Calculated properties

Within DFT (PBE), CdMgTe$_2$ (P3m1, No. 156) is found to have a volume of 35.5 Å^3/atom. A neutral vacancy on the carbon sublattice (site 1 of 5) in Al$_4$HfZrC$_5$ (R3m, No. 160) (33-atom cell, from the pure elements) was studied in TPSS (remark: doubtful: it includes the strain energy of another functional's geometry), where its defect formation energy equals 1.30 eV.